1. intermetallic CoAlCu2 (space group P4mm), at the lattice parameters of CoNiCu2: RPBE N(E) within ~0.2 eV of EF 0.742 states/eV per atom, electron spin polarization in an energy window around EF -47.53 %, maximum local spin moment 0.595 Bohr magnetons
2. ordered Hf0.25Zr0.5Ti0.25N (space group F222): GGA-PBEsol ρ_calc 8.662 g/cm³, mean NN distance 2.207 Å
3. HfZrO4 (space group P-4m2), +1% uniaxial strain along [001]: GW (G0W0 from LDA) calculated energy gap 6.08 eV
4. intermetallic RhCo2Ni (space group P4/mmm): GGA-PBEsol atomic volume 11.3 A^3/atom
5. ordered Mg0.5Cd0.5S0.5Se0.5 (space group R3m), +2.4% strain along [0001], no Poisson relaxation: GGA-PBEsol calculated energy gap 1.49 eV
6. palladium nickel germanide Pd5NiGe3 (space group Amm2): TPSS N(E) within ~0.2 eV of EF 0.238 states/eV per atom
7. Ge2VSbSe5 (space group P3m1): rVV10 electronic density of states at the Fermi level N(EF) 0.337 states/eV per atom, electron spin polarization in an energy window around EF 99.77 %, maximum local spin moment 1.917 Bohr magnetons
8. SnSi5 (space group Cmc21): GFN1-xTB (tight binding) ΘD (elastic) 363.9 K
9. RbSrBr2I (space group P4/mmm): HSE06 calculated energy gap 4.75 eV
10. Sr2TiGeO6 (space group Fm-3m), on the lattice of Sr2HfGeO6: revPBE (remark: doubtful) hole conductivity effective mass (directional harmonic mean) 1.187 m₀
11. BiSbS3, ultrathin sheet: GGA-PBEsol (remark: doubtful) EA 5.44 eV
12. beta′-AgZn (space group Pm-3m), +2% biaxial strain in the (001) plane: GGA-PBE N(E) within ~0.2 eV of EF 0.251 states/eV per atom, mean carrier speed at the Fermi energy 13.99 10⁵ m/s, ΔE vs. the undeformed cell 2.342 meV atom⁻¹, avg. in-plane stress (+ = tension) 1.665 GPa
13. ordered SnS1.5Se0.5 (space group Pmc21), +2.4% strain along [010], no Poisson relaxation: PBE+D3(BJ) mean NN distance 2.613 Å, shortest S nearest-neighbour distance 2.590 Å, first-shell S bond distance (max.) 2.635 Å
14. TiSi3O8 (space group P-4m2), ordered variant in P-4m2: rigid-ion Morse (force field) atomic volume 18.5 A^3/atom
15. magnesium cobalt telluride MgCoTe2 (space group P-4m2): MACE-MPA-0 (machine-learned potential) (remark: not the ground state) elastic modulus C44 16.63 GPa, ν_VRH 0.328, speed of sound (longitudinal, polycrystalline) 3.470 km s⁻¹, polycrystalline shear wave velocity 1.754 km s⁻¹, ΘD (elastic) 189.0 K
16. iron cobalt boride Fe3CoB4 (space group Pm), ε_[010] = -3%, uniaxial: RPBE N(E) within ~0.2 eV of EF 0.659 states/eV per atom, electron spin polarization in an energy window around EF -64.13 %, maximum local spin moment 1.395 Bohr magnetons
17. ZrWTi2Si4 (space group Pmm2): r²SCAN enthalpy of formation -0.35 eV/atom
18. PbCdSSe (space group R3m): LDA (VWN) CBM effective mass 0.21 m₀
19. GaAl2PAs2 (space group I-4m2): PBE+D3(BJ) (remark: doubtful) CBM effective mass 0.16 m₀
20. CsKPtF6 (space group F-43m): GGA-PBE calculated energy gap 2.69 eV
21. hafnium niobium nitride HfNb2N3 (space group I4/mmm), ε_[001] = -2%, uniaxial: GGA-PBEsol N(E) within ~0.2 eV of EF 0.371 states/eV per atom, ΔE vs. the undeformed cell 8.391 meV atom⁻¹, longitudinal stress in uniaxial tension (+) or compression (−) -12.63 GPa
22. tetragonal lead titanium oxide (space group P4mm), ε_[001] = -1.6%, uniaxial: GW (G0W0 from PBE) calculated lowest direct bandgap 4.610 eV
23. intermetallic NiAl7 (space group I4/mmm), biaxial ε∥ = +2.4%, (001) plane: PET-OMAD-S (machine-learned potential) (remark: without LO-TO splitting) highest Γ-point phonon frequency 348 cm^-1
24. Hg4SSe2Te (space group Cm): GGA-PBEsol atomic volume 29.4 A^3/atom